First-principles data

Ga4PSb3 (space group R3m), on the lattice of Ga4PAs3 by r²SCAN -> mean nearest-neighbor separation 2.395 angstrom, average distance from the Sb site to its 4 nearest neighbors 2.468 angstrom
Hf₂V₄CN₅ (space group P3m1, No. 156), on the lattice of Hf2Ti4CN5 by r²SCAN -> mean nearest-neighbor separation 2.143 angstrom, average distance from the V site to its 6 nearest neighbors 2.142 angstrom
HfTaF₆ (space group Fm3̄m, No. 225), on the lattice of HfVF6 by r²SCAN (remark: doubtful: a missing or small moment may come from starting with too little spin, or none) -> mean nearest-neighbor separation 2.023 angstrom, average distance from the Ta site to its 6 nearest neighbors 2.043 angstrom
CsLaIn₂I₆ (space group R3, No. 146), +1.6% biaxial strain in the (0001) plane, other dimensions held by r²SCAN -> mean nearest-neighbor separation 3.314 angstrom, d_min(I–first shell) 3.177 angstrom, d_max from I to its first coordination shell 3.846 angstrom
TaN₂F₄ (space group P1̄, No. 2), on the lattice of VN2F4 by rVV10 -> mean nearest-neighbor separation 1.730 angstrom, average distance from the Ta site to its 6 nearest neighbors 2.041 angstrom
Cs4H4TeS3 (space group Cm), on the lattice of Rb4H4TeS3 by HSE -> mean nearest-neighbor separation 2.014 angstrom, mean first-shell distance ⟨R⟩ for the Cs site 3.258 angstrom
La₂NiZnSi₂ (space group Pmm2, No. 25), on the lattice of Y2NiZnSi2 by r²SCAN -> mean nearest-neighbor separation 2.538 angstrom, average distance from the La site to its 12 nearest neighbors 3.086 angstrom
Sn₃SSe₃Te₂ (space group P3m1, No. 156), on the lattice of Pt3SSe3Te2 by r2SCAN+D3(BJ) -> mean nearest-neighbor separation 2.685 angstrom, average distance from the Sn site to its 6 nearest neighbors 2.711 angstrom
In₄Ga₂P₃As₃ (space group Pmm2, No. 25), on the lattice of In4Ga2P3Sb3 by r²SCAN -> mean nearest-neighbor separation 2.609 angstrom, average distance from the As site to its 4 nearest neighbors 2.667 angstrom
Hf₃ZrTi₂Au₃Cu₃ (space group Cmm2, No. 35), +2.4% uniaxial strain along [001], other dimensions held by r²SCAN -> mean nearest-neighbor separation 2.755 angstrom, d_min(Hf–first shell) 2.765 angstrom, d_max from Hf to its first coordination shell 3.453 angstrom
ordered PtSi₀.₂₅Ge₀.₇₅ (space group Pmm2, No. 25), on the lattice of Sn4SiGe3 by r²SCAN -> mean nearest-neighbor separation 2.511 angstrom, average distance from the Pt site to its 4 nearest neighbors 2.527 angstrom
LuAlSi (space group I4₁md, No. 109), on the lattice of YAlSi by r²SCAN -> mean nearest-neighbor separation 2.628 angstrom, average distance from the Lu site to its 12 nearest neighbors 3.150 angstrom
Ba₂HfZrSi₂O₁₀ (space group P1̄, No. 2) by GGA-PBEsol -> mean nearest-neighbor separation 1.844 angstrom, b 5.875 angstrom, average distance d_avg from Zr to the 6 nearest atoms 2.104 angstrom
K₄CaSnSe₂Te₂ (space group Pm, No. 6), on the lattice of K4SnPbSe2Te2 by r²SCAN -> mean nearest-neighbor separation 2.933 angstrom, mean first-shell distance ⟨R⟩ for the Ca site 2.682 angstrom
KAg₂ (space group Imma, No. 74), on the lattice of KIn2 by r²SCAN -> mean nearest-neighbor separation 3.111 angstrom, average distance from the Ag site to its 4 nearest neighbors 2.998 angstrom
KHBr₂ (space group C2/c, No. 15), on the lattice of KHI2 by r²SCAN -> mean nearest-neighbor separation 2.069 angstrom, mean first-shell distance ⟨R⟩ for the Br site 1.709 angstrom
TlPS₂Se₂ (space group P1, No. 1), on the lattice of InPS2Se2 by r²SCAN -> mean nearest-neighbor separation 2.191 angstrom, average distance from the Tl site to its 4 nearest neighbors 2.642 angstrom
Cu₂Al₃ (space group P3̄m1, No. 164), +2% uniaxial strain along [11-20], other dimensions held by r²SCAN -> mean nearest-neighbor separation 2.461 angstrom, d_min(Cu–first shell) 2.449 angstrom, d_max from Cu to its first coordination shell 2.893 angstrom
Heusler ScCu₂In, +2% biaxial strain in the (001) plane, other dimensions held by r²SCAN -> mean nearest-neighbor separation 2.791 angstrom, d_min(In–first shell) 2.791 angstrom, d_max from In to its first coordination shell 2.791 angstrom
Rb2TlSbO4 (space group Imm2), on the lattice of Rb2TlPO4 by r²SCAN -> mean nearest-neighbor separation 2.108 angstrom, average distance from the Sb site to its 4 nearest neighbors 1.865 angstrom
AgGaSiSe₄ (space group I4̄, No. 82), on the lattice of AgInSiSe4 by r²SCAN -> mean nearest-neighbor separation 2.381 angstrom, average distance from the Ga site to its 4 nearest neighbors 2.454 angstrom
VPtS₃Te (space group P3m1, No. 156), on the lattice of SnPtS3Te by r2SCAN+rVV10 -> mean nearest-neighbor separation 2.471 angstrom, average distance from the V site to its 3 nearest neighbors 2.365 angstrom
hexagonal cadmium(II) selenide, -1.5% biaxial strain in the (0001) plane, other dimensions held by GGA-PBEsol -> mean nearest-neighbor separation 2.602 angstrom, d_min(Cd–first shell) 2.602 angstrom, d_max from Cd to its first coordination shell 2.609 angstrom
ZrTiSnS₆ (space group P3m1, No. 156), on the lattice of ZrTiSnSe6 by r2SCAN+D3(BJ) -> mean nearest-neighbor separation 2.558 angstrom, average distance from the S site to its 3 nearest neighbors 2.558 angstrom
BaNi₃Li₂ (space group P6/mmm, No. 191), on the lattice of BaNi3Zn2 by r²SCAN -> mean nearest-neighbor separation 2.579 angstrom, average distance from the Li site to its 6 nearest neighbors 2.471 angstrom
MoCu₆Al (space group P4/mmm, No. 123), on the lattice of MoNi6Al by r²SCAN -> mean nearest-neighbor separation 2.490 angstrom, average distance from the Cu site to its 12 nearest neighbors 2.517 angstrom
Ga7As5Sb2 (space group I-4m2), on the lattice of Al7As5Sb2 by r²SCAN -> mean nearest-neighbor separation 2.504 angstrom, average distance from the Ga site to its 4 nearest neighbors 2.522 angstrom
VNbN₂ (space group Pmm2, No. 25), on the lattice of TaNbN2 by r²SCAN -> mean nearest-neighbor separation 2.220 angstrom, average distance from the V site to its 6 nearest neighbors 2.212 angstrom
TiGeSi2O8 (space group Immm), +1.6% biaxial strain in the (001) plane, other dimensions held by r²SCAN -> mean nearest-neighbor separation 1.834 angstrom, d_min(Ge–first shell) 1.890 angstrom, d_max from Ge to its first coordination shell 1.953 angstrom
NbCr2C2N (space group Amm2), on the lattice of NbW2C2N by GGA-PBEsol -> mean nearest-neighbor separation 2.179 angstrom, average distance from the Cr site to its 6 nearest neighbors 2.171 angstrom
GeNbSi₂C₃Sn (space group Cm, No. 8), on the lattice of GePbSi2C3Sn by r²SCAN -> mean nearest-neighbor separation 2.078 angstrom, average distance from the Nb site to its 4 nearest neighbors 2.242 angstrom
ZrMoS₄ (space group Pmmn, No. 59), +3.6% uniaxial strain along [100], other dimensions held by r2SCAN+D3(BJ) -> mean nearest-neighbor separation 2.461 angstrom, d_min(Mo–first shell) 2.443 angstrom, d_max from Mo to its first coordination shell 2.447 angstrom